First-principles data

ScHfZr₃AlN₂ [P3m1] by PBE+rVV10L (remark: doubtful: it includes the strain energy of another functional's geometry) → enthalpy of mixing ΔH_mix from the P6̄m2 end members ScHf₄AlN₂ and ScZr₄AlN₂ 1.759 meV atom⁻¹
ScHf₂Zr₂AlN₂ [P3m1] by PBE+rVV10L (remark: doubtful: it includes the strain energy of another functional's geometry) → enthalpy of mixing ΔH_mix from the P6̄m2 end members ScHf₄AlN₂ and ScZr₄AlN₂ -1.472 meV atom⁻¹